DFT results

O interstitial at SiO₂/polar Al₀.₂₅Ga₀.₇₅N interfaces, 5.7 Å into the amorphous SiO2 from interface 2, the N face, (000-1), of Al0.25Ga0.75N against SiO2, bonded to 1 O + 1 Si at charge +1, bonded to 1 Ga + 1 Si at charge -2, Fermi level at the VBM of Al0.25Ga0.75N, against O2 molecules by DFT (r2SCAN) (remark: one site in one model; not checked against measurements) → E^f (q = +1) 1.39 eV, E^f (q = 0) 1.28 eV
Al(N(CH3)2)(iPr-amd) adsorbed on Al/Cu-terminated η2-CuAl(001) (axes b < c < a), iPr-amd: N,N'-diisopropylacetamidinate by r2SCAN+rVV10//rev-vdW-DF2 (remark: the same calculation in rev-vdW-DF2 missed its lab check) → formation energy relative to Al(s), CH₄(g), NH₃(g) and H₂(g) 6.31 eV
hydrogen interstitial near the heterointerface of an amorphous Al₂O₃ film on amorphous InGa₃Zn₂O₈, 6.4 Å into the amorphous InGa3Zn2O8 from interface 1, bonded to 1 O at charge +1, bonded to 2 Zn at charge -1, Fermi level at the VBM of amorphous InGa3Zn2O8, against H2 molecules by HISS (remark: one site in one model; its depth differs with its charge; not checked against measurements) → E^f (q = -1) 4.27 eV
Cu(cyclo[CCHCHCHCH])(P(CH3)3) adsorbed on Al/Cu-terminated θ-CuAl2(101) by rev-vdW-DF2 (remark: this method missed its lab check) → formation energy relative to Cu(s), CH₄(g), PH₃(g) and H₂(g) 6.11 eV
F dopant at the O site of amorphous Ga-Zn-O with cation ratio Ga:Zn = 1:2, at an O site originally bonded to Ga at 1.89 Å, Ga at 1.95 Å, Zn at 2.09 Å, Zn at 2.15 Å, Fermi level at the conduction band minimum, against ½F2 and ½O2 by HSE06 (relaxed in HSE06) (remark: a learned potential made the glass; not checked against measurements; one site in one model; may include the glass's own relaxation) → defect formation energy E^f[X^q] for q = +1 -0.32 eV, defect formation energy E^f[X^q] for q = -1 -0.06 eV
Rh(cyclo[CCHCHCHCH])(cod) adsorbed on Rh(100), cod: 1,5-cyclooctadiene by rev-vdW-DF2 (remark: this method missed its lab check; an adsorbate's ring lies on the surface, and has nearly left its metal) → E_form (ref. Rh(s), CH₄(g), H₂(g)) 10.21 eV
C2 on the Al-terminated (100) surface of NiAl by rev-vdW-DF2 (remark: this method missed its lab check) → formation energy (reference species: CH₄(g), H₂(g)) 3.14 eV
adsorbed NH₂NH on Mo(321) with preadsorbed (CH₃)₃CN at 3.0 per nm², 1.67 nm² cell by r2SCAN+rVV10//rev-vdW-DF2 (remark: the same calculation in rev-vdW-DF2 missed its lab check on clean surfaces; the layer rearranges into a lower form than its reference; the search may have missed a lower arrangement of the layer) → formation energy (reference species: NH₃(g), H₂(g)) 0.05 eV